DFT results

Crystal & Case & Method & Remark & Result \\
\hline
oxygen interstitial close to the amorphous HfO$_2$/amorphous InGaZnO$_4$ interface & 5.5 Å deep in the a-HfO$_2$ layer measured from interface 2, with bonds to 2 Hf and 1 O when charged +2, and to 3 Hf when charged -2 & HSE & one site in one model; a metastable level; not converged with the cell's size; its depth differs with its charge; this method missed its lab check; includes rebonding & vertical level above valence band of amorphous InGaZnO4 (charge -1 to -2) 3.52 eV; relaxation energy after the vertical transition (charge -1 to -2) 1.64 eV; vertical level above valence band of amorphous InGaZnO4 (charge -2 to -1) 0.49 eV; relaxation energy after the vertical transition (charge -2 to -1) 1.39 eV; mass-weighted displacement ΔQ between the charge states (-1/-2) 19.8 amu^½ Å \\
N on O's site near the interface of amorphous SiO2 on amorphous InGaZnO4 & 6.5 Å into the amorphous InGaZnO4 from interface 1, at a site bonded to 1 Ga + 1 In + 1 Zn & HSE & one site in one model; includes a wider rearrangement of the stack; a lower state of another sort isn't counted; not converged with the cell's size; an unsure charge correction; this method missed its lab check; includes rebonding & vertical level above valence band of amorphous InGaZnO4 (charge +4 to +5) 0.19 eV; relaxation energy after the vertical transition (charge +4 to +5) 1.42 eV; mass-weighted displacement ΔQ between the charge states (+5/+4) 17.1 amu^½ Å \\